DFT results

Calculations on a bilayer of HfSSe (S-Hf-Se from the bottom) on SnS2 with its upper layer shifted 7/12 of the cell's long diagonal from AbC CaB stacking (sites lettered from the bottom, anions in capitals, strained to a common lattice, AbC AbC is at 1/3) with r²SCAN+rVV10 (remark: not checked against measurements) yield an energy difference ΔE from the AbC AbC configuration of 17.81 meV per unit cell, a spacing of the atomic planes bounding the van der Waals gap of 3.167 Å and an electrostatic potential step Δφ across the slab (vacuum above minus below) of -6.8 mV.
Calculations on a N substitutional on S in B1 PbS with r²SCAN+rVV10 with HSE06 band edges + a hydrogenic model with r²SCAN's band mass (remark: spin-orbit coupling matters here, and is left out; this method missed its lab check) yield an acceptor ionization energy (0/-1) of 0.00 eV and an E_CBM - E(0/-1) of 0.80 eV.
Calculations on an Y substitutional on Al complexed with a Mg substitutional on Al in wurtzite AlN in P6₃mc, no. 186 (charge +1, spin 1, about C1 symmetry, nucleus: Al with 4 N at 1.86 to 1.90 Å, 3.66 Å from the atom with the most spin) with r²SCAN on HSE06 geometries yield a ²⁷Al quadrupolar coupling constant of 4.04 MHz and an integrated spin magnetization in the atom's Voronoi volume of -0.005 electrons.
Calculations on the reaction Zr* + 4 F* + 3 HI(g) → ZrFI3(g) + 3 HF(g) at the added Zr atom (originally bonded to 6 F) on β-ZrF4(100) with one added ZrF4 unit (1.54 nm² cell) with RPBE//r²SCAN+rVV10 (remark: r2SCAN+rVV10 missed its lab check on which materials etch) yield an overall reaction energy per atom removed of 0.86 eV.
Calculations on N replacing O near the interface of an amorphous Al₂O₃ layer on amorphous InGaZnO₄ (site with 1 Ga, 2 In and 1 Zn neighbors in amorphous InGaZnO₄, 2.7 Å away from interface 2) with HSE (remark: one site in one model; this method missed its lab check) yield an A_iso(14N) of the atom with the highest spin population, q = +3 of 18.0 MHz.
Calculations on the dissociation step *Mo(PF₃)₆ → *Mo(PF₃)₅ + *PF₃ on O/Mo(110) with 6.8 O atoms per nm² already on the surface (A = 1.75 nm²) with optB88-vdW//rev-vdW-DF2 (remark: the same calculation in rev-vdW-DF2 missed its lab check on clean surfaces' barriers; a bond is so stretched that an adsorbate may be little more than its pieces) yield a reverse barrier referenced to the products adsorbed separately of 1.89 eV.
Calculations on SrZrO₃ perovskite containing 1 zirconium vacancy and 2 oxygen vacancies per 8 formula units (most favorable arrangement found, P1 symmetry, no external stress) with r²SCAN+rVV10 (remark: not checked against measurements; the perovskite cell is partly reconstructed) yield an effective coordination number (ECN) of zirconium of 5.4, a maximum Zr displacement from the ideal position of 0.96 Å and a maximum O displacement from the ideal position of 2.07 Å.
With LAK on r²SCAN geometries, we obtain for an O atom (bonded to 3 In and 1 Ga; 3.49 Å from the defect) at an O vacancy holding one H (charge -1; as H on metal; the missing O was bonded to 2 In and 2 Ga; nearest metals In at 1.6 Å, In at 2.0 Å, Ga at 2.2 Å, Ga at 3.0 Å and Ga at 3.3 Å) in a-In-Ga-O (cation ratio In:Ga = 2:1) (remark: such values missed their lab check; a learned potential made the glass; it may ionize in a larger cell; metals trap two of the electrons, and in HSE06 such forms are almost never as stable as charge +1; includes a lasting rearrangement of the glass) a ¹⁷O quadrupole coupling C_Q (eQV_zz/h) of -2.44 MHz.
With HSE06 on r²SCAN geometries, we obtain for Ge interstitial in a-InGaZnO₄ (q = +4, mean over supercells) (remark: not checked against measurements; a learned potential made the glass; a lower path may be missing) an overall barrier to travel 10 Å from the most stable position of 4.12 eV.
With HSE, we obtain for a Si substitutional on Ge complexed with a Ga substitutional on Ge in rutile GeO₂ in P4₂/mnm, no. 136 (charge +1, spin 1, about Cs symmetry, nucleus: Ge with 6 O at 1.82 to 1.98 Å, 1.98 Å from the atom with the most spin) (remark: the isotropic part lacks core polarization) a ⁷³Ge A-tensor principal component with the smallest absolute value of 3.39 MHz, a ⁷³Ge principal hyperfine coupling constant of intermediate magnitude of 3.59 MHz and a largest-magnitude principal value of the ⁷³Ge hyperfine tensor of 3.88 MHz.
Calculations on an ordered monolayer of the thiol C6HF5S (R-SH → RS* + H*, R = pentafluorophenyl, H* on a surface anion) on pristine (101̄0) face of GaN (areal density 4.06 nm⁻², 2-molecule supercell) with rev-vdW-DF2 (remark: not checked against measurements) yield a ΔE_rxn per molecule (vs uncoated surface + gas, negative if favourable) of -2.87 eV and a reaction energy per unit area relative to the uncoated surface and gas-phase molecules (negative = favorable) of -11.7 eV/nm².
With r²SCAN with a full core hole, we obtain for an O atom (of a hydroxyl; neighbours Ga at 1.89 Å (which has 5 O), Zn at 1.95 Å (4 O); H at 0.968 Å; 0.97 Å from the defect) at interstitial H (charge +1; as a hydroxyl; nearest metals Zn at 2.4 Å, Ga at 2.4 Å, Ga at 2.6 Å, Zn at 2.6 Å and Ga at 2.8 Å) in amorphous Ga-Zn oxide (Ga:Zn = 2:1) (remark: such values missed their lab check; a learned potential made the glass; includes a lasting rearrangement of the glass) a chemical shift of the O K absorption edge onset vs. the same atom with the defect absent of 1.99 eV and a shift of the intensity-weighted mean energy of the O K-edge absorption vs. the same atom with the defect absent of 0.77 eV.
Calculations on a Zn atom (bonded to 4 O; 3.89 Å from the defect) at an O vacancy holding one H (charge +1; as H on metal; the missing O was bonded to 1 Ga and 2 Zn; nearest metals Ga at 1.7 Å, Zn at 1.9 Å, Zn at 3.3 Å, Zn at 3.3 Å and Ga at 3.3 Å) in a-Ga-Zn-O (cation ratio Ga:Zn = 1:2) with HSE06 on r²SCAN geometries (remark: such values missed their lab check; a learned potential made the glass) yield a C_Q(⁶⁷Zn) of 22.1 MHz.
Calculations on the aqueous equilibrium [CeF4(H2O)4] ⇌ [CeF4(OH)(H2O)2]⁻ + H2O + H⁺ with r²SCAN-D4/SMD//B3LYP-D4 with no outer waters and a literature proton hydration energy (remark: the same calculation in ωB97M-V/SMD missed its lab check; the method's mean absolute error on like measurements is 4.0 log units) yield a pK_a at 25 °C of 7.0.
With HSE, we obtain for a Sc substitutional on Hf complexed with a Nb substitutional on Hf in monoclinic HfO₂ in P2₁/c, no. 14 (lowest-energy configuration for each charge state) (remark: not checked against measurements) an E(+1/0) - E_VBM of 0.38 eV, a pressure coefficient of the (+1/0) charge transition level with respect to the valence band edge of -5 meV/GPa and a pressure derivative of the (+1/0) level depth below the conduction-band minimum of 5 meV/GPa.
Calculations on a Si vacancy with added 2 H near the interface of pseudomorphic Si0.75Ge0.25 on Si(001) (3.4 Å from interface 1 on the Si₀.₇₅Ge₀.₂₅ side) with HSE (remark: one site in one model) yield a spin-only total magnetic moment of the supercell, charge state -2 of 0.00 μB.
Calculations on the etch step (*NH)2(*O)Si(OH) + HF(g) + HF(g) → (*NH)2(*O)SiF + HF(g) + H2O(g) (HF replacing OH, with a second HF as the proton's relay) on a-Si₂N₂O slab carrying 1.7 NH₂, 3.4 OH and 3.4 NH per nm² of surface (at the silicon atom that originally has 1.62 and 1.66 Å Si-O bonds and 1.70 and 1.73 Å Si-N bonds, losing the 1.62 Å bond, 1.18 nm² per cell) with RPBE//r²SCAN+rVV10 (remark: r2SCAN+rVV10 missed its lab check on barriers; a higher saddle may lie on the way; its edge-sharing tetrahedra may be unusually reactive; one patch of a glass that a learned potential made; one site of one small amorphous model; the saddle covers only a later part of the step; the surface is metastable, as it has a lower form) yield a barrier height ΔE‡ above the adsorbed pre-reaction complex of 1.48 eV and an energy of the transition state with respect to the infinitely separated reactants of 0.51 eV.
With transition-state theory on PBEsol, we obtain for a single Au atom adsorbed on W(211) (remark: the same calculation in r2SCAN+rVV10 missed its lab check on barriers) a k_hop,2 per path, second-easiest direction (T = 25 °C) of 280 s⁻¹, a k_hop,2 per path, second-easiest direction (T = 100 °C) of 22000 s⁻¹, a k_hop,2 per path, second-easiest direction (T = 250 °C) of 3.2e+06 s⁻¹ and a k_hop,2 per path, second-easiest direction (T = 400 °C) of 5e+07 s⁻¹.
Calculations on an interstitial O at the 180° domain wall on (100) in polar orthorhombic (Pca21) Hf0.5Zr0.5O2 (with the tetragonal pattern reversed and the polar layers in register, cations ordered in planes that alternate along c, charge -2, defect at (0, 0, 0.5) of the non-polar parent's cell, one defect per 51 Å² of wall) with r²SCAN on r²SCAN+rVV10 geometries (remark: not checked against measurements; the extra O can hold its layer partly reversed; the wall slides freely from some places; uncorrected for its images' field, which can attract the wall) yield a defect binding energy at the domain wall, where positive values favor binding of 0.376 eV.
Calculations on WSe₂ (6L, AbA-BcB-AbA-BcB-CaC-AbA) (stacking order: bottom → top, anions: uppercase) with HSE06 on r²SCAN+rVV10 geometries (remark: not checked against measurements) yield a change in average atomic-site electrostatic potential from layer 1 to layer 2 (numbered from the bottom up) of -36.0 mV, a change in average atomic-site electrostatic potential from layer 2 to layer 3 (numbered from the bottom up) of 44.4 mV, a change in average atomic-site electrostatic potential from layer 3 to layer 4 (numbered from the bottom up) of -45.4 mV, a change in average atomic-site electrostatic potential from layer 4 to layer 5 (numbered from the bottom up) of -46.3 mV and a change in average atomic-site electrostatic potential from layer 5 to layer 6 (numbered from the bottom up) of -52.2 mV.
Calculations on an O atom (bonded to 2 Ga and 2 Zn; 3.73 Å from the defect) at interstitial H (charge +1; as a hydroxyl; nearest metals Ga at 2.4 Å, Zn at 2.6 Å, Zn at 2.6 Å, Ga at 2.6 Å and Zn at 2.7 Å) in a-Ga-Zn-O (cation ratio Ga:Zn = 1:1) with LAK on r²SCAN geometries (remark: such values missed their lab check; a learned potential made the glass) yield a ¹⁷O quadrupole coupling C_Q (eQV_zz/h) of 3.57 MHz.
Calculations on an O atom (bonded to 2 Ga and 1 Zn; 3.57 Å from the defect) at an O vacancy (charge +2; the missing O was bonded to 1 In, 2 Ga and 1 Zn; nearest metals Ga at 1.9 Å, Zn at 2.2 Å, In at 2.3 Å, Ga at 2.4 Å and Ga at 3.5 Å) in a-InGaZnO (In:Ga:Zn = 1:4:1) with HSE06 on r²SCAN geometries (remark: such values missed their lab check; a learned potential made the glass; includes a lasting rearrangement of the glass) yield a ¹⁷O quadrupole coupling C_Q (eQV_zz/h) of 4.06 MHz.
With LDA, we obtain for a bilayer of GaSe-type GaInSe2 (Se-In-Ga-Se from the bottom) on ZrSe2 sliding from AbC AccA to AbC BaaB stacking (registry given bottom first, anions in caps, strained to a shared lattice constant a) (remark: not checked against measurements) a lattice const. of 3.766 Å, a Δ(V_vac,top − V_vac,bottom) of -113.1 mV, a switchable 2D polarisation (half the magnitude of the change in vertical dipole per unit area) of 0.501 pC/m, an E_barrier for interlayer sliding out of AbC AccA stacking of 28.57 meV per unit cell, an areal sliding barrier from AbC AccA stacking of 2.326 meV Å⁻² and a sliding barrier out of AbC BaaB stacking of 3.43 meV per unit cell.
With HSE, we obtain for Ge on Mg's site in MgO in Fm-3m (net spin 0 μB at charge +2 and 1 μB at charge +1) (remark: one charge is never the lowest (negative U)) a ΔQ (+2/+1) of 1.71 amu^½ Å and a maximum atomic displacement between charge states +2 and +1 of 0.17 Å.
With HSE, we obtain for a Mn substitutional on Hf in hafnon (HfSiO₄) (spin-polarized, total moment 5 μB at charge state +2 and 4 μB at charge state +1) (remark: the spin is unsure; one vibration describes it poorly; such barriers missed their lab check, and real ones can be far lower) a classical barrier for hole capture at charge state +1 (configuration-coordinate diagram) of 0.29 eV.
With rev-vdW-DF2, we obtain for the reaction IrCp(CO)2* → Ir(CO)2* + (Cp)* on Ir(211) precovered with 7.7 O per nm² (1.82 nm² cell) (remark: this method missed its lab check on clean surfaces' barriers; an adsorbed state may be short-lived; the barrier may be too high, as the path starts above the reactants' lowest state; no saddle was found on the path) an E_a along the proposed path (from the adsorbed reactant) of 0.32 eV.
With HSE, we obtain for Ag on Zn's site in zinc-blende ZnSe in F-43m (in its lowest form at each charge) (remark: not checked against measurements) an acceptor ionization energy (0/-1) of 0.38 eV, a pressure coefficient of the (0/-1) charge transition level with respect to the valence band edge of 4 meV/GPa and a pressure derivative of the (0/-1) level depth below the conduction-band minimum of 68 meV/GPa. In the lab, ZnSe (F-43m) shows a defect level above the valence band of 430 meV (for Ag, acceptor).
With r²SCAN, we obtain for an O atom (bonded to 2 In, 1 Ga and 1 Zn; 3.36 Å from the defect) at interstitial H (charge -1; as H on metal; nearest metals In at 1.8 Å, Ga at 1.9 Å, In at 2.5 Å, Zn at 2.6 Å and In at 3.2 Å) in amorphous In-Ga-Zn oxide (In:Ga:Zn = 2:3:1) (remark: such values missed their lab check; a learned potential made the glass; usually not the lowest form at this charge) a ¹⁷O quadrupole coupling C_Q (eQV_zz/h) of -3.31 MHz and an asymmetry parameter of the nuclear quadrupole interaction of 0.60.
With r²SCAN, we obtain for an O vacancy defect complexed with a Mg substitutional on In in bixbyite In₂O₃ (In site with O coordination number 6 and average bond distance 2.19 Å, supercell moment 1 μB for charge +2, 0 μB for charge +1, metastable atomic arrangement for charge +1) (remark: one charge would lose its carrier to a band; depends on the cell's size; from an extrapolated curve; such barriers missed their lab check, and real ones can be far lower) a height of the crossing point above the initial-state minimum in the configuration coordinate diagram, electron capture at q = +2 of 1.12 eV and an electron capture barrier from Marcus theory (initial charge state +2) of 1.94 eV.
Calculations on the band of the symmetric N-H stretch of hydrogen-bonded NH2 bonded to Si (one mode per cell) at the reacting site after the step N-H* + RuCp2 → N-Ru(C5H5)* + CpH on β-Si₃N₄(0001) surface terminated with 6.0 NH₂ and 6.0 NH per nm² (simulation cell of 1.5 nm²) with HSE06-D3(BJ) (remark: not checked against measurements; the product may have lower forms) yield an integrated IR absorption intensity per cell, polarised along the surface normal of 7.4 km/mol.
With GGA-PBEsol, we obtain for Pt migration by the interstitial mechanism in wurtzite ZnO in P63mc (path: the lowest for long-range travel within one plane, charge 0) (remark: a rival form or path lies close; not checked against measurements) a minimum eigenvalue of ΔP_ij = P_ij(saddle) − ⟨P_ij(ground state)⟩, averaged over orientations, P being the elastic dipole tensor (positive for expansion) of -2.9 eV, a second-largest eigenvalue of the migration dipole tensor P_sad − ⟨P_gs⟩, ground state averaged over its orientations, positive sign for dilation of 0.1 eV and a largest eigenvalue of ΔP_ij = P_ij(saddle) − ⟨P_ij(ground state)⟩ averaged over orientations (positive for lattice expansion) of 2.9 eV.
With rev-vdW-DF2, we obtain for an ordered monolayer of the thiol C10H5F17S (R-SH → RS* + ½ H2, R = 1H,1H,2H,2H-perfluorodecyl) on pristine (110) face of NiAl (areal density 3.46 nm⁻², 2-molecule supercell) (remark: not checked against measurements) a ΔE_rxn per molecule (vs uncoated surface + gas, negative if favourable) of -1.76 eV, a reaction energy per unit area relative to the uncoated surface and gas-phase molecules (negative = favorable) of -6.1 eV/nm² and a substrate work function before coating of 4.92 eV.